Q: What does PBEsol give for GaPd2Mg [Fm-3m] (wavelength: 633, thickness: 10)?
A: The smallest eigenvalue of the plasma frequency tensor is 7.62 eV, the middle principal plasma frequency normalised by the highest is 1, the R(633 nm) is 68 %, the plasmonic quality factor −ε_1/ε_2 at 633 nm is 1.41, the L* colour parameter is 76 and the redness (a*) is 9.

Task: estimate the r2SCAN+rVV10 result for Sc2PCl2 [R-3m].
Answer: smallest eigenvalue of the plasma frequency tensor 0.21 eV, planar-surface α_s 61 %, plasmonic quality factor −ε_1/ε_2 at 1064 nm 0.85, R(1064 nm) 68 %, T_vis (daylight, 10 nm thick film) 60 % and 1064 nm reflectivity contrast between light polarizations 60 points

Q: What does r2SCAN give for K2Au [I4/mcm]?
A: The smallest eigenvalue of the plasma frequency tensor is 2.29 eV, the planar-surface α_s is 59 %, the plasmonic quality factor −ε_1/ε_2 at 633 nm is 0.00, the R(633 nm) is 38 % and the T_vis (daylight, 10 nm thick film) is 73 %.

Task: estimate the r2SCAN+rVV10 result for GaThN [P4/nmm].
Answer: smallest eigenvalue of the plasma frequency tensor 1.04 eV, planar-surface α_s 41 %, plasmonic quality factor −ε_1/ε_2 at 1064 nm 1.73, R(1064 nm) 67 %, T_vis (daylight, 10 nm thick film) 62 % and 1064 nm reflectivity contrast between light polarizations 58 points